DFT results

PBEsol run on orthorhombic Sc₃InGaN₅ (Imm2, No. 44) finished: mean electron effective mass = 0.30 m_e
r2SCAN run on Cu2SiS3 (Cmc21) finished: mean electron effective mass = 0.57 m_e
r2SCAN run on Cs2PbSn2Te4 (C2/m) finished: mean electron effective mass = 0.34 m_e
PBEsol+D3(BJ) run on Mg5SSe4 (I-4) finished: mean electron effective mass = 0.20 m_e
PBEsol run on orthorhombic Tl₂LiAgI₂Cl₂ (Pmm2, No. 25) finished: mean electron effective mass = 0.55 m_e
PBEsol run on Cs2TlCl5 (I4mm) finished: mean electron effective mass = 0.61 m_e
r2SCAN run on triclinic Sn₄Ge₄Se₇S₅ (P1, No. 1) finished: mean electron effective mass = 0.99 m_e
HSE06 run on trigonal SrAg₂Te₂ (P-3m1, No. 164) finished: mean electron effective mass = 0.14 m_e